Compound & Theory & Remark & Rate per path of hopping in the easiest direction (25 °C) [s⁻¹] & Rate per path of hopping in the easiest direction (100 °C) [s⁻¹] & Rate per path of hopping in the easiest direction (250 °C) [s⁻¹] & Rate per path of hopping in the easiest direction (400 °C) [s⁻¹] \\
\hline
a single Zn adatom on bare TaC(100) & transition-state theory on RPBE with r²SCAN+rVV10's prefactor & the same calculation in r2SCAN+rVV10 missed its lab check on barriers; only a scale, as the barrier is under 3 kT & 5.6e+10 & 1e+11 & 2e+11 & 2.9e+11 \\